{"compound": "VCoSi", "space_group": "Pnma", "system": "(010) surface, 5.3 Å film", "method": "PBE", "electronic DOS in a window of about ±0.2 eV centered on the Fermi energy [states/eV per atom]": 1.494}
{"compound": "InGa2As3", "space_group": "P21", "system": "Si substituting for Ga (site 1 of 2), 1 in 8", "method": "PBEsol", "remark": "doubtful", "substitution energy [eV]": 1.04}
{"compound": "GeSi5", "space_group": "Imm2", "method": "PBE", "unit-cell parameter a [Å]": 3.897, "b-axis length [Å]": 11.69, "lattice constant c [Å]": 5.509, "volumetric mass density [g/cm^3]": 2.821, "mean nearest-neighbor separation [Å]": 2.374, "average nearest-neighbor distance around Ge (CN = 4) [Å]": 2.417}
{"compound": "MnFeCo", "space_group": "P3m1", "method": "MEAM (force field)", "lowest Γ-point phonon frequency excluding acoustic modes (imaginary reported as negative) [cm-1]": 93.46}
{"compound": "InGaAl4As4Sb2", "space_group": "Cm", "method": "PBEsol", "heat of formation [eV per atom]": -0.26}
{"compound": "CdZnSiO4", "space_group": "I2_12_12_1", "method": "PBEsol", "remark": "doubtful", "hole eff. mass (directional harmonic avg.) [m_0]": 4.444}
{"compound": "AgCuAl2", "space_group": "R3m", "method": "PBE", "unit-cell parameter a [Å]": 2.886, "lattice constant c [Å]": 25.94, "volumetric mass density [g/cm^3]": 6.001, "mean nearest-neighbor separation [Å]": 2.661, "shortest interatomic distance [Å]": 2.548}
{"compound": "TiMnGa2", "space_group": "Pmmm", "method": "LDA", "remark": "doubtful: it includes the strain energy of another functional's geometry", "heat of formation [eV per atom]": -0.24}
{"compound": "In4B2AsP5", "space_group": "Cm", "method": "PET-OMAD-S (machine-learned potential)", "VRH shear modulus G [GPa]": 41.68, "Hill-averaged Young's modulus [GPa]": 106.7, "highest zone-center phonon frequency of the computed cell [cm-1]": 704.4, "ΔE_mix vs. Imm2 In2BAs3 and Imm2 In2BP3 [meV/atom]": -14.31}
{"compound": "ordered NiSi0.25Ge0.75", "space_group": "Pm", "system": "Al_Ge (site 3 of 3), 16.7% Al", "method": "PBE", "electronic DOS in a window of about ±0.4 eV centered on the Fermi energy [states/eV per atom]": 0.304}
{"compound": "WSSe", "system": "sheet", "method": "HSE06", "remark": "doubtful", "E_vac − E_VBM [eV]": 6.22}
{"compound": "W3S4Se2", "space_group": "Cm", "system": "neutral S vacancy (site 3 of 4), 27-atom cell, from the pure elements", "method": "r²SCAN", "remark": "doubtful: it includes the strain energy of another functional's geometry", "formation energy [eV]": 3.30}